Computed values

Q: What does DFT-PBEsol give for the band of the C-O stretch of CO bonded to Ru (the lower in wavenumber of 2 such; one mode per cell) at the reacting site after the step Ru(dmbd)(CO)3 → Ru(dmbd)(CO)2* + CO (dmbd = 2,3-dimethylbutadiene) on β-Si<sub>3</sub>N<sub>4</sub>(0001) with NH<sub>2</sub> and NH coverages of 6.0 and 6.0 nm⁻² (lateral cell size 1.5 nm²) (remark: not checked against measurements; the product may have lower forms)?
A: The absolute IR intensity A per cell (E-field perpendicular to the surface) is 0.2 km/mol.